DFT results

| Compound | Space group | System | Method | Remark | Thermoelectric power at 600 K and a carrier density of 1e+18 cm⁻³ [μV/K] | Thermoelectric power at 600 K and a carrier density of 1e+19 cm⁻³ [μV/K] | Thermoelectric power at 600 K and a carrier density of 1e+20 cm⁻³ [μV/K] | Thermoelectric power at 600 K and a carrier density of 1e+21 cm⁻³ [μV/K] |
|---|---|---|---|---|---|---|---|---|
| tetragonal Ba7SrTi8O24 | I4mm | n-type carriers | r²SCAN with spin–orbit coupling | - | -626 | -428 | -236 | -68 |
| rhombohedral SnNb2O6 (tin niobate) | R3 | n-type carriers | r²SCAN with spin–orbit coupling | The electrons are so heavy that they may hop rather than move in bands, which the calculation assumes | -752 | -554 | -354 | -143 |
| tetragonal RbInTe2 | I4/mcm | hole-type charge carriers | r²SCAN with spin–orbit coupling | - | 623 | 427 | 243 | 92 |
| monoclinic RbSb2 | C2/m | hole-type charge carriers | HSE06 with spin–orbit coupling | - | 535 | 339 | 159 | 45 |
| monoclinic Sn5SeS4 | C2/m | n-type carriers | HSE06 with spin–orbit coupling | - | -36 | -110 | -140 | -48 |
| tetragonal AgGaGeSe4 | I-4 | n-type carriers | HSE06 with spin–orbit coupling | - | -418 | -234 | -131 | -83 |
| AlGeO3 | P-31m | holes | r²SCAN with spin–orbit coupling | - | 610 | 413 | 229 | 117 |
| beta-calcium tetraborate | - | n-type carriers | HSE06 with spin–orbit coupling | - | -668 | -470 | -276 | -110 |